With RPBE//r2SCAN+rVV10, we obtain for the etch step (*O)SiF3 + MeOH(g) → *OH + SiF3(OCH3)(g) (MeOH breaking the last Si-O back bond; once the site has reacted with 1 HF) on (0001)-oriented α-quartz (SiO₂) with 9.7 × 10¹⁴ geminal surface hydroxyls per cm² (1.44 nm² supercell) (remark: not checked against measurements; a better way to the gas may need less) a desorption energy of the gaseous product of -0.67 eV.